Calculated properties

AlNiWRu [F-43m, no. 216], on the lattice of RuCoNiAl; GGA-PBEsol; DOS near E_F (about ±0.2 eV): 0.666 states/eV per atom; avg. Fermi velocity v_F: 3.252 10⁵ m/s; maximum spin magnetic moment on a single atom: 0.000 μ_B; isotropically averaged Drude plasma energy: 4.480 eV; product of resistivity and electron mean free path, averaged over directions: 9.562 10⁻¹⁶ Ω m²
NiPtRu2Ge4 [Pm, no. 6], -2% uniaxial strain along [100]; AM05; DOS near E_F (about ±0.4 eV): 0.456 states/eV per atom
NbSe2, sheet; AM05; calculated band gap: 0.0 eV
beta-Li2SO4, -3% uniaxial strain along [010], other dimensions held; GGA-PBE; calculated band gap: 6.2 eV
Nb2TiN3 [I4/mmm, no. 139]; r²SCAN; heat of formation: -1.4 eV/atom
Ni3GdB [Pm-3m, no. 221]; MACE-MPA-0 (machine-learned potential); G_Hill: 22.49 GPa; aggregate Young's modulus Y (VRH): 63.86 GPa; elastic stiffness coefficient c11: 240.3 GPa; elastic stiffness coefficient c12: 77.83 GPa; elastic stiffness coefficient c44: 5.70 GPa; Voigt-Reuss-Hill Poisson ratio ν_VRH: 0.419
Zr2MoRh3 [R-3m]; PET-OMat-S (machine-learned potential) (remark: without LO-TO splitting); maximum zone-center phonon frequency (no LO-TO splitting): 304 cm⁻¹
Sn2GeSiO8 [Pm, no. 6], +1.5% biaxial strain in the (001) plane; PBE+D3(BJ); reciprocal of the direction-averaged inverse hole effective mass: 1.696 m_0; ΔE vs. the undeformed cell: 3.930 meV atom⁻¹; mean in-plane stress (negative in compression): 3.946 GPa